DFT results

formula & symmetry & system & method & remark & result \\
\hline
the gas-phase ion-pair formation e⁻ + GaMe2(AsH3) → GaMe2⁻ + AsH3⁺ + e⁻ & - & - & B2GP-PLYP-D3(BJ)//ωB97X-D3(BJ) & not checked against measurements & thermochemical threshold energy at 0 K 8.96 eV \\
pristine (0001) facet of β-phase Si$_3$N$_4$ & - & C atom (in C4H11NSi; bonded to 3 H and Si) of reacted SiMe3(NMe2) (split into C4H11NSi (on N and Si), H (on N) and CH3 (on Si)), coverage 0.67 × 10¹⁴ cm⁻² & HSE06 ΔSCF on r2SCAN+rVV10 geometries & its lab check passed, but had no case like this; the surface is metastable, as it has a lower form; other products may be lower & core-level C 1s binding energy (from the vacuum level of the adsorbate-free surface, calibrated to one measured line) 290.37 eV \\
aluminium nitride & - & B$_{Al}$-V$_{N}$ complex, minimum-energy configuration at every charge state & r2SCAN meta-GGA & not checked against measurements & lowest principal value of the elastic dipole (positive if it expands the crystal) (charge 0) -16.6 eV; middle principal value of the elastic dipole (positive if it expands the crystal) (charge 0) -15.8 eV; highest principal value of the elastic dipole (positive if it expands the crystal) (charge 0) -0.6 eV \\
amorphous InGaZnO_x (In/Ga/Zn molar ratio 4/1/1) & - & O atom (bonded to 3 In at 2.13 to 2.21 Å), melt-quench model no. 1, without defects & r2SCAN meta-GGA & such values missed their lab check; a learned potential made the glass & quadrupole coupling C_Q of ¹⁷O 3.47 MHz; field-gradient asymmetry η 0.65 \\
amorphous InGaZnO_x (In/Ga/Zn molar ratio 1/2/1) & - & Ga atom (bonded to 4 O; 2.79 Å from the defect) at interstitial H (charge -1; as H on metal; nearest metals Ga at 1.6 Å, Ga at 2.4 Å, Ga at 2.7 Å, Ga at 2.8 Å and Zn at 3.4 Å) & LAK on r2SCAN geometries & such values missed their lab check; a learned potential made the glass; usually not the lowest form at this charge & quadrupole coupling C_Q of ⁷¹Ga 24.4 MHz \\
gas-phase reaction SiHF3 → SiF2 + HF & - & - & transition-state theory on ωB97M-V//PBE0-D3(BJ) with Lindemann falloff & this method missed its lab check on main-group rates & log10 of the rate constant in s⁻¹ (300 °C, in 100 Pa of N2) -18.3 \\
polar orthorhombic (Pca21) Hf$_{0.5}$Zr$_{0.5}$O$_2$ with Si on 6.25% of the cation sites & - & epitaxial constraint: polar phase (001), biaxial strain 0%, orientation of lowest energy for this phase, 1 SQS, Hf$_{15}$Zr$_{15}$Si$_2$O$_{64}$ & r2SCAN meta-GGA & not checked against measurements & theoretical band gap (counting any defect levels) 4.53 eV \\
platinum & Fm$\bar{3}$m & freestanding 4.07 nm thick membrane with (111) surface orientation, made, 18 monolayers & r2SCAN on rescaled PBEsol geometries & not checked against measurements & excess energy over the bulk crystal (0 K) 0.078 eV/atom; excess energy per nominal surface area (0 K) 1.67 J/m² \\
boron nitride & P6$_3$/mmc & mode I cleavage on (10$\bar{1}$0), layered hexagonal form, fracture between atomic planes initially 1.44 Å apart, B and N in the top layer of each fracture surface & r2SCAN+rVV10 & - & traction (at a rigid opening of 0.15 Å) 66.6 GPa; traction (at a rigid opening of 0.3 Å) 91.7 GPa; traction (at a rigid opening of 0.45 Å) 97.0 GPa; traction (at a rigid opening of 0.6 Å) 93.0 GPa; traction (at a rigid opening of 0.8 Å) 82.0 GPa; traction (at a rigid opening of 1.05 Å) 66.0 GPa \\
Cu (111), bare & - & (cyclopentadienyl)tris(dimethylamido)hafnium adsorbed on a full inhibitor layer of acetylacetone (enol) (bound by Hacac → C5H7O2* + ½ H2; 2.7 per nm²), less one molecule per cell,, A = 1.48 nm² per cell & rev-vdW-DF2//r2SCAN+rVV10 & not checked against measurements & molecular adsorption energy (negative if bound) -0.93 eV \\
reaction Ru(EtCp)(dmpd)* → Ru(EtCp)* + dmpd* on Ru(0001) precovered with 1.3 dmpd per nm² & - & 1.59 nm² cell, dmpd: 2,4-dimethylpentadienyl & optB88-vdW//rev-vdW-DF2 & the same calculation in rev-vdW-DF2 missed its lab check on clean surfaces' barriers; any barrier to entering the layer is left out; only an estimate, as no saddle converged & energy of the transition state relative to the gas-phase reactant -0.17 eV \\
amorphous In-Ga oxide (In:Ga = 1:2) & - & O atom (bonded to 3 In and 1 Ga at 2.00 to 2.23 Å), defect-free, quenched sample 2 & LAK on r2SCAN geometries & such values missed their lab check; a learned potential made the glass & quadrupole coupling C_Q of ¹⁷O 1.61 MHz \\
AuTl$_2$ & I4/mcm & after r2SCAN structural relaxation & r2SCAN + Boltzmann transport with a constant mean free path & this method missed its lab check; the bands' parts of the mean Hall coefficient nearly cancel, so unequal scattering could change even its sign & ordinary weak-field Hall coefficient at 295 K (negative if electron-like) (field along a) -3.42 ×10⁻¹⁰ m³/C; ordinary weak-field Hall coefficient at 295 K (negative if electron-like) (field along c) -0.918 ×10⁻¹⁰ m³/C; ordinary weak-field Hall coefficient at 295 K (negative if electron-like) (averaged over directions) -2.58 ×10⁻¹⁰ m³/C \\
a-SiO$_2$ with a surface OH coverage of 4.1 per nm² & - & reaction O-H* + AlMe3 → O-AlMe2* + CH4 (AlMe3 = trimethylaluminium) at a full inhibitor layer of (dimethylamino)trimethylsilane (bound by SiMe3(NMe2) + H* → SiC3H9* + C2H7N; 2.8 per nm²), less one molecule per cell,, supercell area 1.45 nm², p$_{gas}$ = 10 Pa & transition-state theory on r2SCAN+rVV10 & not checked against measurements; one patch of a glass that a learned potential made; the slab has a lower form; with estimated vibrations & log10 of the net rate per site in s⁻¹, ignoring competing reactions (150 °C) 1.9; log10 of the net rate per site in s⁻¹, ignoring competing reactions (250 °C) 1.1; log10 of the net rate per site in s⁻¹, ignoring competing reactions (350 °C) 0.7 \\
Al$_4$Ca & I4/mmm & stoichiometric composition & RPBE + transition-state theory with r2SCAN vibrations & the same calculation in r2SCAN missed its lab check on diffusion in compounds; a lower path may exist & Arrhenius activation energy at 300 °C of the net-transport (not tracer) diffusivity of whole formula units (along c) 4.14 eV; log10 of the net-transport (not tracer) diffusivity of whole formula units in cm²/s at 100 °C (along c) -51.4; log10 of the net-transport (not tracer) diffusivity of whole formula units in cm²/s at 300 °C (along c) -32.1; log10 of the net-transport (not tracer) diffusivity of whole formula units in cm²/s at 400 °C (along c) -26.7 \\
wurtzite ZnO with Li on 4.17% of the cation sites and Y on 4.17% of the cation sites & - & stress-free, one quasi-random Zn44Li2Y2O48 cell & HSE06 hybrid DFT & the same calculation in r2SCAN+rVV10 missed its lab check & optical permittivity perpendicular to c 3.67; optical permittivity along c 3.72 \\